compound, symmetry, case, method, remark, result
Mg2ScZn, P4mm, "Al substituting for Zn, 1 in 8", BEEF-vdW, -, electronic DOS in a window of about ±0.4 eV centered on the Fermi energy 0.703 states/eV per atom
Zr2TiSnTe8, P2/m, -, TM, -, electronic DOS in a window of about ±0.4 eV centered on the Fermi energy 0.426 states/eV per atom
ordered LaRuIrAs0.5P1.5, C2, -, HISS, -, electronic DOS in a window of about ±0.4 eV centered on the Fermi energy 0.296 states/eV per atom; alloy formation enthalpy from the I-4m2 parent compounds LaRuIrAs2 and LaRuIrP2 -1.845 meV atom⁻¹
Pt2SnSi2, P6_3/mmc, "point defect Ga(Sn), 1/8 substitution", hybrid DFT (HSE06), -, electronic DOS in a window of about ±0.4 eV centered on the Fermi energy 0.248 states/eV per atom
Au5Sn, R32, "point defect Ir(Au) (next to 10 Au and 2 Sn), 1/20 substitution", hybrid DFT (HSE06), doubtful, electronic DOS in a window of about ±0.4 eV centered on the Fermi energy 0.292 states/eV per atom
Zr2CuP, Amm2, "point defect V(Zr)^0 (next to 4 Cu and 3 P), 28 atoms/cell", hybrid DFT (HSE06), -, electronic DOS in a window of about ±0.4 eV centered on the Fermi energy 0.457 states/eV per atom
CaAuGa6, P4/mmm, "point defect Cd(Au), 1/4 substitution", hybrid DFT (HSE06), -, electronic DOS in a window of about ±0.4 eV centered on the Fermi energy 0.253 states/eV per atom
CaScPt2Ga2, P-3m1, "point defect Sc(Pt)^0, 36 atoms/cell", MS-PBEl, -, electronic DOS in a window of about ±0.4 eV centered on the Fermi energy 0.571 states/eV per atom
Zr4NiGe, I422, "point defect Sb(Ge), 1/4 substitution", hybrid DFT (HSE06), -, electronic DOS in a window of about ±0.4 eV centered on the Fermi energy 0.840 states/eV per atom
ordered Hf0.5Ti0.5N, C2/m, -, DFT (LDA), -, electronic DOS in a window of about ±0.4 eV centered on the Fermi energy 0.385 states/eV per atom
Ca5Hg3, Fmmm, -, hybrid DFT (HSE06), -, electronic DOS in a window of about ±0.4 eV centered on the Fermi energy 0.670 states/eV per atom
La2AsSe, I4_1/amd, "point defect Sn(As), 1/8 substitution", r2SCAN+SOC, -, electronic DOS in a window of about ±0.4 eV centered on the Fermi energy 0.387 states/eV per atom
CaYPd5Si2, P4/mmm, -, r2SCAN+SOC, -, electronic DOS in a window of about ±0.4 eV centered on the Fermi energy 0.445 states/eV per atom
NiPd2Fe, P4/mmm, -, hybrid DFT (HSE06), -, electronic DOS in a window of about ±0.4 eV centered on the Fermi energy 0.411 states/eV per atom; spin polarisation of the electronic states near the Fermi level -55.87 %; largest single-site spin moment (m_max) 3.701 μ_B
MnIrSi2, C2/m, -, DFT (r2SCAN), -, electronic DOS in a window of about ±0.4 eV centered on the Fermi energy 0.195 states/eV per atom; Hill-averaged shear modulus GH 107.1 GPa; Young's modulus (Voigt–Reuss–Hill average) 283.6 GPa; Poisson's ratio (Hill) 0.324; longitudinal sound velocity vl (polycrystalline) 6.215 km s⁻¹; polycrystalline transverse sound velocity 3.175 km s⁻¹
Mg6Bi2N, Fm-3m, "point defect Mg(Bi)^0, 36 atoms/cell", hybrid DFT (HSE06), -, electronic DOS in a window of about ±0.4 eV centered on the Fermi energy 0.146 states/eV per atom
LaAl4, Immm, -, DFT (r2SCAN), -, electronic DOS in a window of about ±0.4 eV centered on the Fermi energy 0.459 states/eV per atom
D022 titanium trialuminide, -, -, HSEsol, -, electronic DOS in a window of about ±0.4 eV centered on the Fermi energy 0.326 states/eV per atom
Ti5Ru6Zn, C2/m, "point defect Mn(Ti) (site 2 of 3), 1/10 substitution", hybrid DFT (HSE06), -, electronic DOS in a window of about ±0.4 eV centered on the Fermi energy 0.346 states/eV per atom; spin polarisation of the electronic states near the Fermi level -0.79 %; total magnetization of the cell 2.709 μ_B; largest single-site spin moment (m_max) 3.793 μ_B
ordered NbW0.5Mo0.5Se4, P-6m2, "point defect F(i)^0, 36 atoms/cell", HISS, -, electronic DOS in a window of about ±0.4 eV centered on the Fermi energy 0.176 states/eV per atom
TiCoSi, P31m, -, hybrid DFT (HSE06), -, electronic DOS in a window of about ±0.4 eV centered on the Fermi energy 0.330 states/eV per atom
Nb3Au2, I4/mmm, "point defect Si(Nb) (next to 5 Au and 9 Nb), dopant: Si, 6.67%", BEEF-vdW, -, electronic DOS in a window of about ±0.4 eV centered on the Fermi energy 0.676 states/eV per atom
Au6In3Sb2, P2_1/c, -, HISS, -, electronic DOS in a window of about ±0.4 eV centered on the Fermi energy 0.262 states/eV per atom
HfTa3C2, P-3m1, -, DFT (r2SCAN), -, electronic DOS in a window of about ±0.4 eV centered on the Fermi energy 0.478 states/eV per atom
Hg2Mo2NiIr3, I4mm, -, optB88-vdW, -, electronic DOS in a window of about ±0.4 eV centered on the Fermi energy 0.614 states/eV per atom
SrCa2Cu9, C2/m, "point defect Ag(Cu) (site 2 of 3), 1/27 substitution", WC, -, electronic DOS in a window of about ±0.4 eV centered on the Fermi energy 0.427 states/eV per atom
LaCuZnGa2, I-4m2, "point defect V(Ga)^0, 25 atoms/cell", r2SCAN+SOC, -, electronic DOS in a window of about ±0.4 eV centered on the Fermi energy 0.496 states/eV per atom
anti-ThCr2Si2-type La2BiO2, -, "point defect Be(Bi), 1/5 substitution", OFR2, -, electronic DOS in a window of about ±0.4 eV centered on the Fermi energy 0.166 states/eV per atom
CoNi3Al4, C2/m, "point defect Ga(Co), 1/4 substitution", DFT-PBEsol, -, electronic DOS in a window of about ±0.4 eV centered on the Fermi energy 0.443 states/eV per atom; total magnetization of the cell 0.000 μ_B; largest single-site spin moment (m_max) 0.000 μ_B
Y3SnTe2, C2/m, "point defect Zr(Y) (site 2 of 2), 1/15 substitution", DFT (LDA), -, electronic DOS in a window of about ±0.4 eV centered on the Fermi energy 0.396 states/eV per atom
Zr4AlN3, P63/mmc, "S substituting for N (site 1 of 2), 1 in 18", optPBE-vdW, -, electronic DOS in a window of about ±0.4 eV centered on the Fermi energy 0.304 states/eV per atom
IrGa4Al, I4/mcm, "point defect Ag(Ir), dopant: Ag, 25%", DFT (r2SCAN), "doubtful: the k-mesh, or the interpolation on it, may be too coarse", electronic DOS in a window of about ±0.4 eV centered on the Fermi energy 0.317 states/eV per atom